DFT results

AgAl5 in C2/m / r²SCAN / length of lattice vector a 14.72 angstrom / lattice parameter b 2.895 angstrom / c lattice constant 4.794 angstrom
HfTiO4 in P-421m, (100) surface, 4.7 Å film / GGA-PBEsol / ionization potential (IP) 7.80 eV
PbGeSSe in Pmn2_1 / HSE (remark: doubtful: the step to a band edge, which was taken from another method's bands, may not hold here) / theoretical lowest direct band-gap energy E_dir 0.704 eV
NiSi2 in Fm-3m, (110) surface, 7.6 Å film / GGA-PBEsol / work function φ 4.68 eV; vs measured: NiSi2 (Fm-3m): work function 5.03 eV
Au3Cd in Pm-3m, neutral Au monovacancy, periodic cell with 32 atoms / GGA-PBE (remark: doubtful) / D(E) averaged from about 0.4 eV below to about 0.4 eV above EF 0.331 states/eV per atom
BaNiS2 in P4/nmm / WC / D(E) averaged from about 0.4 eV below to about 0.4 eV above EF 0.565 states/eV per atom
Y2TaNbO8 in C2, neutral interstitial H, relative to the pure elements, supercell of 24 atoms / r²SCAN / formation energy 1.69 eV
HfPdSi in Pnma, (010) surface, 3.9 Å film / GGA-PBE / ⟨dNN⟩ 2.587 angstrom / vertical distance between the film's topmost and bottommost nuclei 2.641 angstrom / shortest interatomic distance d_min 2.515 angstrom